Calculated properties

formula & space group & theory & result \\
\hline
Ni3Ir & Pmm2 & r²SCAN & mean atoms-in-molecules (AIM) basin volume for Ni 10.4 Å3; mean atoms-in-molecules (AIM) basin volume for Ir 15.6 Å3 \\
rhombohedral RbNa$_{2}$PuI$_{6}$ & R3 & r2SCAN+U & mean atoms-in-molecules (AIM) basin volume for Rb 30.7 Å3; mean atoms-in-molecules (AIM) basin volume for Na 10.7 Å3; mean atoms-in-molecules (AIM) basin volume for Pu 23.4 Å3; mean atoms-in-molecules (AIM) basin volume for I 58.3 Å3 \\
Ba2SiO2S2 & P21/m & r2SCAN shifted to the HSE06 gap & direct absorption edge (α = 1 μm⁻¹) 4.95 eV; calculated absorption threshold measured from the band-gap energy 0.63 eV; direct absorption edge (α = 10 μm⁻¹) 5.63 eV; α at 589 nm (direct transitions only) 0.00 per μm; ideal solar cell efficiency η (thickness L = 0.5 μm, direct absorption) 0.0 % \\
tetragonal FeRhPd & I4mm & r²SCAN & ε″ (interband, 3 eV) 14; ε″ (interband, 5 eV) 5.6 \\
tetragonal In$_{8}$Bi & I4/mmm & r²SCAN & ε″ (interband, 3 eV) 7.3; ε″ (interband, 5 eV) 1.3 \\
tetragonal CeMgSi$_{2}$ & I4$_{1}$/amd & r²SCAN & magnetic moment per atom 0.0 μB/atom \\
MgInAlS4 & Imma & r²SCAN & main component V$_{zz}$ of the EFG tensor at Mg 0.41 ×10²¹ V/m²; Mg-site field-gradient asymmetry parameter 0.24; size of the Mg NMR quadrupolar coupling C$_{Q}$ 1.96 MHz; highest Mg NQR frequency 0.580 MHz; main component V$_{zz}$ of the EFG tensor at In -2.43 ×10²¹ V/m²; In-site field-gradient asymmetry parameter 0.80 \\
hexagonal ZrTi$_{6}$Bi$_{6}$ & P6/mmm & r²SCAN & Ti–Ti nearest-neighbor distance 2.90 angstrom; distance between the nearest titanium and bismuth atoms 2.93 angstrom; distance between the nearest zirconium and bismuth atoms 3.00 angstrom \\
tetragonal FeNiP & I$\bar{4}$m2 & r²SCAN & colour parameter L* 79; CIE a* -2; CIELAB b* 5; chroma C* 5 \\
Au$_2$CeCs$_2$Se$_4$ & C2/m & r2SCAN+rVV10 & distance between the nearest gold and selenium atoms 2.55 angstrom; distance between the nearest cerium and selenium atoms 2.91 angstrom; distance between the nearest cesium and selenium atoms 3.55 angstrom \\
trigonal KScMo$_{2}$O$_{8}$ & P$\bar{3}$m1 & HSE & calculated minimum direct band gap 5.19 eV; calculated E$_{gap}$ with SO coupling 5.17 eV \\
Bi2Se2S & Immm & r2SCAN+rVV10 & C$_{44}$ 5.8 GPa; C$_{55}$ 23.3 GPa; C$_{66}$ 18.6 GPa \\
BaBiZnF7 & P21/c & r²SCAN & average volume per atom 15 A^3/atom \\
monoclinic MnTi$_{5}$N$_{6}$ & C2/m & r²SCAN & C$_{11}$ 514 GPa; C$_{12}$ 146 GPa; C$_{13}$ 151 GPa; C$_{22}$ 516 GPa; C$_{23}$ 161 GPa; C$_{33}$ 500 GPa \\
orthorhombic La$_{2}$IrAuZn$_{4}$ & Amm2 & r²SCAN & absorption cross section per particle volume (C$_{abs}$/V) for a small sphere immersed in water, 400 to 700 nm 16 μm²/μm³; absorption cross section per particle volume (C$_{abs}$/V) for a small sphere immersed in water, 700 to 1350 nm 5.5 μm²/μm³ \\
cubic FrLiMoO$_{4}$ & F$\bar{4}$3m & r2SCAN+U & heat of formation -2.2 eV per atom \\